At the DFT (r2SCAN) level, monoclinic Rb2P2MnS6(010) [P2_1/c, monoclinic] (18.3 Å thin film) shows an electron affinity of 2.4 eV. At the PBEsol+D3(BJ) level, rhombohedral KBr3 (potassium tribromide) [R-3m, rhombohedral] shows a volume of 43 Å³/atom. At the PET-MAD-S 1.6 (machine-learned potential) level, HfZr2Tl6Ga3 [Fmmm] shows a formation energy of -0.1 eV/atom. At the DFT (r2SCAN) level, the neutral manganese vacancy in hexagonal MnYC2 [P6_3/mmc, hexagonal] (32-atom supercell) shows a density of states within about 0.4 eV of the Fermi level of 0.339 states/eV per atom, a spin polarisation near the Fermi level of 4.49 %, a net spin moment of the cell of 19.56 μB and a largest spin moment on one atom of 3.049 μB. According to DFT (r2SCAN), hexagonal RhLa2As2(11-20) [P6_3/mmc, hexagonal] (4.2 Å thin film) has a surface energy of 1.0 J/m2. At the rMS-RPBEl level, Pb5SSe3Te [I4mm] shows a calculated band gap of 0.6 eV. According to BEEF-vdW, rhombohedral CuNi3Co3 [R3m, rhombohedral] (remark: doubtful: it includes the strain energy of another functional's geometry) has a formation energy of 0.0 eV/atom. At the DFT (LDA) level, monoclinic BiScCa2O6(010) [P2_1/c, monoclinic] (11.5 Å thin film) shows an electron affinity of 4.9 eV. At the hybrid DFT (HSE06) level, tetragonal Ir5W4Mg(110) [P4/mmm, tetragonal] (7.9 Å thin film) (remark: doubtful: it includes the strain energy of another functional's geometry) shows a surface energy of 3.4 J/m2. At the hybrid DFT (HSE06) level, rhombohedral Ga4InP5 [R3m, rhombohedral] shows a calculated band gap of 2.0 eV. At the DFT (r2SCAN) level, tetragonal AgLiSO4(100) [I-4, tetragonal] (12.7 Å thin film) shows a surface energy of 0.4 J/m2. At the DFT (LDA) level, Nb3Ru [Cmcm] shows a density of states within about 0.2 eV of the Fermi level of 0.622 states/eV per atom. At the hybrid DFT (HSE06) level, tetragonal Ti3NbHfC5(110) [I4mm, tetragonal] (6.6 Å thin film) shows a density of states within about 0.2 eV of the Fermi level of 0.131 states/eV per atom. At the BLYP level, orthorhombic IrMn2Sc3Ge3 [Amm2, orthorhombic] shows a density of states within about 0.4 eV of the Fermi level of 0.727 states/eV per atom, a spin polarisation near the Fermi level of -28.83 % and a largest spin moment on one atom of 2.767 μB. At the r²SCAN+SOC level, tetragonal Al4PdY5(110) [P4/mmm, tetragonal] (10.0 Å thin film) (remark: doubtful: it includes the strain energy of another functional's geometry) shows a surface energy of 1.2 J/m2. According to DFT (LDA), monoclinic BiCuTlCl6 [C2, monoclinic] has a largest spin moment on one atom of 0.464 μB. At the r²SCAN+D3(BJ) level, monoclinic AgOF(010) [C2/m, monoclinic] (9.6 Å thin film) shows an ionization potential of 5.6 eV. According to vdW-DF2, the neutral zinc vacancy (7-fold site) in orthorhombic Zn3MgSr4 [Pmm2, orthorhombic] (32-atom supercell) has a density of states within about 0.4 eV of the Fermi level of 0.901 states/eV per atom. At the DFT (r2SCAN) level, orthorhombic IrRu(001) [Pmma, orthorhombic] (4.7 Å thin film) shows a calculated band gap of 0.0 eV. At the vdW-DF2 level, tetragonal AlTa2O6(001) [P4_2/mnm, tetragonal] (13.4 Å thin film) (remark: doubtful: it includes the strain energy of another functional's geometry) shows a surface energy of 1.8 J/m2. According to DFT (r2SCAN), the (100) surface of BaScSi [P4/nmm] (4.8 Å film) has a surface energy of 0.8 J/m2. At the LDA+U level, monoclinic CoFe3Li4O8 [C2/m, monoclinic] shows a density of states within about 0.4 eV of the Fermi level of 0.163 states/eV per atom, a spin polarisation near the Fermi level of 22.62 % and a largest spin moment on one atom of 4.229 μB. At the PET-OMat-S (machine-learned potential) level, the (101) surface of tetragonal MnAl (manganese aluminum) [P4/mmm, tetragonal] (10.7 Å thin film) shows a surface energy of 1.7 J/m2. At the HISS level, a 2D form of monoclinic ZrHf4Se10 [C2/m, monoclinic] (1-layer-thick film) shows a calculated band gap of 1.6 eV. According to DFT (r2SCAN), fluorine incorporated on the oxygen sublattice in tetragonal PtCs4O4 [I4/m, tetragonal] (1 in every 16 substituted) has a density of states within about 0.4 eV of the Fermi level of 0.690 states/eV per atom. According to PET-OMat-S (machine-learned potential), hexagonal Al3NiSc3Si2 [P-62m, hexagonal] has a lowest optical phonon at the zone centre (negative if imaginary) of 159.2 cm⁻¹. At the DFT (PBEsol) level, gallium incorporated on the silicon sublattice (site 3 of 3) in monoclinic Ir3Y2Si5 [C2/c, monoclinic] (1 in every 20 substituted) shows a density of states within about 0.4 eV of the Fermi level of 0.369 states/eV per atom. At the hybrid DFT (HSE06) level, the (010) surface of Zr2TiRuN4 [P21/m] (4.8 Å film) (remark: doubtful: it includes the strain energy of another functional's geometry) shows a surface energy of 2.5 J/m2. At the hybrid DFT (HSE06) level, tetragonal AgZrSc4 [P4/mmm, tetragonal] shows a density of states within about 0.2 eV of the Fermi level of 0.909 states/eV per atom. At the r²SCAN+SOC level, tetragonal Zr4HfC5(110) [I4/mmm, tetragonal] (7.0 Å thin film) shows a density of states within about 0.2 eV of the Fermi level of 0.136 states/eV per atom. According to r²SCAN+SOC, rhombohedral Al2Ga2Rh3(0001) [R-3m, rhombohedral] (20.2 Å thin film) has a density of states within about 0.2 eV of the Fermi level of 0.459 states/eV per atom. According to r²SCAN+D3(BJ)+SOC, orthorhombic Ta2HfC2(010) [Immm, orthorhombic] (4.3 Å thin film) has a surface energy of 2.8 J/m2.